With r²SCAN, we obtain for BaRhO6I (P312) a formation energy of -1.3 eV per atom.
Calculations on MoSi2-type Au2Al with HSE12 yield a lowest optical phonon at the zone centre (negative if imaginary) of 88.53 cm⁻¹.
With HSE, we obtain for WTiN (C2/m) a calculated band gap of 0.0 eV.
Calculations on Rb4PbP2 (R-3m) with GGA-PBEsol (remark: without LO-TO splitting) yield a highest zone-center phonon of 213 cm⁻¹.